Calculated properties

Calculations on ordered Ba0.5Sr0.5HfO3 [P4/mmm, #123] (P4/mmm ordering, 67% unlike pairs) with PBE yield an energy relative to the P4/mmm ordering with 33% unlike pairs of 1.645 meV per atom.